DFT results

Cu2Al2SbPCl2 [C2], +1.6% biaxial strain in the (100) plane, other dimensions held
functional: PET-OMat-S (machine-learned potential)
E_strained − E_unstrained: 3.958 meV atom⁻¹
average in-plane stress (tensile positive): 1.492 GPa

CoCuAl2 [P4/mmm, no. 123], -1.5% uniaxial strain along [001]
functional: MACE-MPA-0 (machine-learned potential)
E_strained − E_unstrained: 0.940 meV atom⁻¹
σ (uniaxial, tension positive): -1.698 GPa